Calculated properties

Formula, Symmetry, Method, Mean lattice thermal conductivity with one isotope of each element at 300 K by the Boltzmann equation in r2SCAN [W/(m K)], Share of the heat-carrying phonons' scattering that is by four-phonon collisions at 300 K by the Boltzmann equation in r2SCAN [%]
Ir2S3 (iridium sesquisulfide), Pbcn, DFT-r2SCAN, 28.46, 3
orthorhombic calcium titanium oxide, Pnma, DFT-r2SCAN, 3.15, 20
LaLuS3, Pnma, DFT-r2SCAN, 1.91, 14
RbY2CuS4, Cmcm, DFT-r2SCAN, 3.21, 10
LaPO4, P6222, DFT-r2SCAN, 4.18, 10
BaCeN2, P63/mmc, DFT-r2SCAN, 2.98, 9
double perovskite Ca2ScSbO6, -, DFT-r2SCAN, 6.96, 9